Compound & Case & Method & Remark & Spin-up minus spin-down s-electron count in the atomic PAW sphere [electrons] & p-orbital spin population in the atom's PAW sphere [electrons] & d-orbital spin population in the atom's PAW sphere [electrons] \\
\hline
amorphous In-Ga-O with In:Ga = 1:2 & In atom (neighbours O at 2.12, 2.13, 2.17, 2.19 and 2.22 Å; H at 2.05 Å; nearest metal In at 2.97 Å; 2.05 Å from the defect) at an O vacancy holding one H (charge 0; as H on metal; the missing O was bonded to 2 In and 2 Ga; nearest metals Ga at 1.8 Å, In at 2.0 Å, In at 2.3 Å, Ga at 2.5 Å and Ga at 3.7 Å) & HSE06 on r2SCAN geometries & a learned potential made the glass; it may ionize in a larger cell; this form is never the stable one in HSE06 & 0.005 & 0.004 & 0.002 \\